First-principles data

* electron-induced dipolar dissociation of gaseous SiFBr₂I into I⁻ and SiFBr₂⁺: CCSD(T)//ωB97X-D3(BJ) (remark: not checked against measurements) 0 K thermochemical threshold energy 8.02 eV
* the gas-phase dissociative ionization e⁻ + SiFClBr → SiFCl + Br⁺ + 2 e⁻: ωB97M-V//ωB97X-D3(BJ) (remark: not checked against measurements) 0 K thermochemical threshold energy 13.54 eV
* the gas-phase dissociative electron attachment e⁻ + InH3(C2H4) → InH2(C2H4)⁻ + H: PBE0-D3(BJ)//ωB97X-D3(BJ) (remark: not checked against measurements) 0 K thermochemical threshold energy 1.80 eV
* gas-phase DEA pathway from Si(GeH₃)Cl₃ to the fragment anion GeH₃⁻ and its neutral counterpart SiCl₃: PBE0-D3(BJ)//ωB97X-D3(BJ) (remark: not checked against measurements) 0 K thermochemical threshold energy 1.51 eV
* EI fragmentation HfCl₄(AsH₃) + e⁻ → [AsH₃]⁺ + HfCl₄ + 2e⁻ (gas phase): PBE0-D3(BJ)//ωB97X-D3(BJ) (remark: not checked against measurements) 0 K thermochemical threshold energy 10.02 eV
* gas-phase dissociative electron attachment e⁻ + SiEtF → SiF⁻ + C2H5: r2SCAN-D4//ωB97X-D3(BJ) (remark: not checked against measurements) 0 K thermochemical threshold energy 1.74 eV
* polar dissociation of gaseous GeCl₃(OCH₂CF₃) under electron impact (negative ion: GeCl₃⁻, positive ion: rearranged OCH₂CF₃⁺): B2GP-PLYP-D3(BJ)//ωB97X-D3(BJ) (remark: not checked against measurements) 0 K thermochemical threshold energy 7.72 eV
* NBr + H⁻ channel of DEA to gaseous NHBr: r2SCAN-D4//ωB97X-D3(BJ) (remark: not checked against measurements) 0 K thermochemical threshold energy 2.62 eV
* the gas-phase dissociative electron attachment e⁻ + CoCl2(OH2) → CoCl(OH2)⁻ (as loosely held pieces) + Cl: ωB97M-V//ωB97X-D3(BJ) (remark: not checked against measurements; a ground state's spin is unsure) 0 K thermochemical threshold energy 3.09 eV
* gas-phase dissociative electron attachment e⁻ + GaMe2(OiPr) → GaMe2⁻ + OiPr: B2GP-PLYP-D3(BJ)//ωB97X-D3(BJ) (remark: not checked against measurements) 0 K thermochemical threshold energy 3.30 eV
* the gas-phase dissociative electron attachment e⁻ + ReO2(NH2) → ReO2⁻ + NH2: B2GP-PLYP-D3(BJ)//ωB97X-D3(BJ) (remark: not checked against measurements) 0 K thermochemical threshold energy 2.38 eV
* dissociative electron ionisation of an isolated RuF₂Cl molecule into RuF₂⁺, atomic chlorine and 2 outgoing electrons: PBE0-D3(BJ)//ωB97X-D3(BJ) (remark: not checked against measurements) 0 K thermochemical threshold energy 12.83 eV
* gas-phase dissociative electron attachment e⁻ + SeMe(NHMe) → SeMe⁻ + NHMe: B2GP-PLYP-D3(BJ)//ωB97X-D3(BJ) (remark: not checked against measurements) 0 K thermochemical threshold energy 0.53 eV
* gas-phase dissociative ionization e⁻ + GaH3(SMe2) → GaH2(SMe2)⁺ + H + 2 e⁻: r2SCAN-D4//ωB97X-D3(BJ) (remark: not checked against measurements) 0 K thermochemical threshold energy 9.02 eV
* gas-phase dissociative ionization e⁻ + c-C5H10 → C5H9 (SMILES [CH]1CCCC1) + H⁺ + 2 e⁻, parent molecule: cyclopentane: r2SCAN-D4//ωB97X-D3(BJ) 0 K thermochemical threshold energy 17.41 eV
* gas-phase dissociative electron attachment e⁻ + WOCl4(NCMe) → WCl4(NCMe) + O⁻, NCMe: acetonitrile: PBE0-D3(BJ)//ωB97X-D3(BJ) (remark: not checked against measurements) 0 K thermochemical threshold energy 4.21 eV
* dissociative electron ionisation of an isolated OsCl₄ molecule into OsCl₃⁺, atomic chlorine and 2 outgoing electrons: PBE0-D3(BJ)//ωB97X-D3(BJ) (remark: not checked against measurements; a ground state's spin is unsure) 0 K thermochemical threshold energy 11.64 eV
* SnCl₂⁻ + Cl dissociation channel of electron attachment to an isolated SnCl₃ molecule: r2SCAN-D4//ωB97X-D3(BJ) (remark: not checked against measurements) 0 K thermochemical threshold energy 0.36 eV
* the gas-phase dissociative electron attachment e⁻ + AlClBr → AlBr⁻ + Cl: CCSD(T)//ωB97X-D3(BJ) (remark: not checked against measurements) 0 K thermochemical threshold energy 2.70 eV
* gas-phase dissociative ionization e⁻ + SnMe3Et → SnMe3⁺ + C2H5 + 2 e⁻: PBE0-D3(BJ)//ωB97X-D3(BJ) (remark: not checked against measurements) 0 K thermochemical threshold energy 8.97 eV
* the gas-phase ion-pair formation e⁻ + OsS → Os⁺ + S⁻ + e⁻: r2SCAN-D4//ωB97X-D3(BJ) (remark: not checked against measurements; includes a large, rough spin-orbit shift) 0 K thermochemical threshold energy 10.40 eV
* the gas-phase ion-pair formation e⁻ + IrMeCl3 → IrCl3⁻ + CH3⁺ + e⁻: ωB97M-V//ωB97X-D3(BJ) (remark: not checked against measurements; a ground state's spin is unsure) 0 K thermochemical threshold energy 8.42 eV
* the gas-phase dissociative ionization e⁻ + SiHMeCl2 → SiHCl2⁺ + CH3 + 2 e⁻: ωB97M-V//ωB97X-D3(BJ) (remark: not checked against measurements) 0 K thermochemical threshold energy 11.70 eV
* gas-phase dissociative ionization e⁻ + TaCl4(OPh) → TaCl3(OPh) + Cl⁺ + 2 e⁻: ωB97M-V//ωB97X-D3(BJ) (remark: not checked against measurements) 0 K thermochemical threshold energy 16.79 eV
* the gas-phase dissociative electron attachment e⁻ + SnEt2 → SnEt⁻ + C2H5: B2GP-PLYP-D3(BJ)//ωB97X-D3(BJ) (remark: not checked against measurements) 0 K thermochemical threshold energy 1.24 eV
* the gas-phase dissociative ionization e⁻ + tBuBr → CH3CBr(CH2)CH3⁺ (rearranged) + H + 2 e⁻, parent molecule: tert-butyl bromide: ωB97M-V//ωB97X-D3(BJ) 0 K thermochemical threshold energy 11.05 eV
* gas-phase dissociative ionization e⁻ + Ru(EtCp)(CO)2 → Ru(EtCp)(CO)⁺ + CO + 2 e⁻: B2GP-PLYP-D3(BJ)//ωB97X-D3(BJ) (remark: not checked against measurements) 0 K thermochemical threshold energy 8.66 eV
* InCl(OSiH₃)⁻ + Cl dissociation channel of electron attachment to an isolated InCl₂(OSiH₃) molecule: r2SCAN-D4//ωB97X-D3(BJ) (remark: not checked against measurements) 0 K thermochemical threshold energy 0.40 eV
* gas-phase dissociative electron attachment e⁻ + SnH2Et → SnHEt + H⁻: r2SCAN-D4//ωB97X-D3(BJ) (remark: not checked against measurements) 0 K thermochemical threshold energy 1.46 eV
* e + MoBr → Mo+ + Br- + e (ion-pair production, gas phase): ωB97M-V//ωB97X-D3(BJ) (remark: not checked against measurements) 0 K thermochemical threshold energy 6.89 eV
* the gas-phase dissociative electron attachment e⁻ + SiCl3(NHtBu) → SiCl2(NHtBu)⁻ + Cl: r2SCAN-D4//ωB97X-D3(BJ) (remark: not checked against measurements) 0 K thermochemical threshold energy 2.61 eV
* gas-phase dissociative ionization e⁻ + In(NMe2)3 → In(NMe2)2 + NMe2⁺ + 2 e⁻: ωB97M-V//ωB97X-D3(BJ) (remark: not checked against measurements; a ground state's spin is unsure; the ion is taken intact, though it has a lower isomer) 0 K thermochemical threshold energy 11.19 eV